At the LDA level, Al3PBi2 (P3m1, trigonal) shows a calculated energy gap of 0.00 eV.
According to HSE06, InAl4As3P2 (Imm2, orthorhombic) has a calculated energy gap of 1.91 eV.
At the LDA level, LiNbO2 (lithium niobite) (P6_3/mmc, hexagonal) (+2% [11-20] uniaxial strain) shows a calculated energy gap of 1.41 eV.
At the mBEEF level, TiV2Co6Sn3 (Immm, orthorhombic) shows a calculated energy gap of 0.00 eV.